At the LAK on r2SCAN geometries level, an O atom (bonded to 1 Ga and 2 Zn; 2.55 Å from the defect) at interstitial H (charge -1; as H on metal; nearest metals Zn at 1.6 Å, Zn at 2.0 Å, Zn at 2.6 Å, Ga at 3.1 Å and Ga at 3.2 Å) in underdense amorphous InGaZnO4 of density 5.53 g/cm³ (remark: such values missed their lab check; a learned potential made the glass; usually not the lowest form at this charge) shows a ¹⁷O NMR quadrupolar coupling parameter C_Q of 2.74 MHz.
At the RPA+rSE@PBEsol//r2SCAN+rVV10 level, SiMe3Cl adsorbed on α-cristobalite SiO2(101) with 4.9 Si-CH3 per nm² (associative (non-dissociative) adsorption at 0.61 nm⁻²) (remark: not checked against measurements) shows an adsorption energy (negative if bound) of -0.30 eV.
At the ωB97M-V/SMD//B3LYP-D4 with no outer waters level, the aqueous conversion of [Zn(C3H4N2)(OH)(H2O)3]⁺ (trigonal bipyramidal, singlet, ligand bound by 1 ring N, protonated at ring N) to [Zn(C3H3N2)(H2O)5]⁺ (octahedral, singlet, ligand bound by 1 ring N) (balanced by liquid water; ligand, in any protonation state: pyrazole) (remark: not checked against measurements) shows a Gibbs energy change under standard-state conditions at 25 °C of 8.4 kJ/mol.
At the PBE0-D3(BJ)/SMD//B3LYP-D4 level, the aqueous cleavage of the Si-O bond of Si-OH at a corner of the cage Si4O6, whose other corners bear H (a cluster model of SiO2) by HF with H3O⁺ (explicit solvation by 3 extra waters, 1 molar etchant in preassociated form, associative channel) (remark: this method missed its lab check) shows a ΔG‡ at 25 °C (maximum rise in G from the reactants or any prior minimum) of 51.8 kJ/mol and a lg(k/s⁻¹) per bond from Eyring theory at 25 °C and c(preassociated etchant) = 1 mol/L of 3.7.
At the hybrid DFT (HSE06) level, C migration by the interstitial mechanism in monoclinic HfO2 (space group P21/c) (path: the lowest for long-range travel within one plane, charge -2) (remark: not checked against measurements) shows a migration energy ΔEm of 2.14 eV.
According to DFT-PBEsol, a single C adatom on W(100) (remark: the same calculation in r2SCAN+rVV10 missed its lab check on barriers) has a lowest hopping diffusion barrier of 1.850 eV and a second-lowest directional hopping barrier for surface diffusion of 2.115 eV.
At the B2GP-PLYP-D3(BJ)//ωB97X-D3(BJ) level, the reaction AsH2Br(g) + e⁻ → AsHBr⁺(g) + H⁻(g) + e⁻ (remark: not checked against measurements) shows a thermodynamic threshold (T = 0 K) of 11.05 eV.
At the rev-vdW-DF2 level, the band of the antisymmetric C-H stretch of CH3 bonded to Si (2 modes per cell) at the reacting site after the step SiH3CH3(g) → SiH2CH3* + H* (at neighbouring atoms of two dimers in one row (bare Si and bare Ge)) on pristine Si(001)(2×1) (cell covering 2.4 square nanometres) (remark: the product may have lower forms) shows an intensity-weighted average harmonic wavenumber of 3008 cm-1.